First-principles data

orthorhombic Ag2O10UW2 (space group Pnma) was studied in r²SCAN, where its shear modulus equals 33 GPa and its Young's modulus equals 89 GPa.